Calculations on the etch step (*Si)SiF3 + HF(g) → *SiH + SiF4(g) (HF breaking the last Si-Si back bond; once the site has reacted with 2 HF) on slab of Si(110) whose top-layer atoms are each capped with one H (computational cell spanning 1.25 nm² in the surface plane) with r2SCAN+rVV10 (remark: its k-points omit Γ, so the gap may be too wide; may include the relief of strain in an etched pit) yield a highest occupied energy level of the slab relative to vacuum after the reaction step and removal of any gaseous product of -5.35 eV and a lowest unoccupied orbital energy ε_LUMO of the slab relative to E_vac (post-step, any volatile product removed) of -3.23 eV.

Calculations on an inhibitor layer of (tert-butyl)(dimethylamino)dimethylsilane (bound by SiMe2(tBu)(NMe2) + H* → SiC6H15* + C2H7N) on amorphous SiO2 film surface with an areal OH density of 4.1/nm² (0.7 molecules per nm² in a 1.45 nm² surface cell) with r2SCAN+rVV10 (remark: one patch of a glass that a learned potential made; the slab has a lower form) yield a HOMO level of the slab relative to vacuum of -6.67 eV and a LUMO energy of the slab relative to the vacuum level of -1.70 eV.

With r2SCAN+rVV10, we obtain for a full inhibitor layer of phenol (bound by phenol → C6H5O* + H*, opening a bond of the surface) on non-crystalline Si3N4 with 4.3 surface NH2 and 4.3 surface NH per square nanometer (1.7 molecules per nm² in a 1.16 nm² surface cell) (remark: one patch of a glass that a learned potential made; sensitive to the site; the slab has a lower form) a HOMO level of the slab relative to vacuum of -4.84 eV and a LUMO energy of the slab relative to the vacuum level of -1.23 eV.

Calculations on an inhibitor layer of chlorotrimethylsilane (bound by SiMe3Cl + H* → SiC3H9* + HCl) on amorphous Al2O3 with 7.2 OH per nm² (1.11 nm² cell, 0.9 molecules per nm²) with r2SCAN+rVV10 (remark: one patch of a glass that a learned potential made; the slab has a lower form) yield a HOMO level of the slab relative to vacuum of -6.50 eV and a LUMO energy of the slab relative to the vacuum level of -2.16 eV.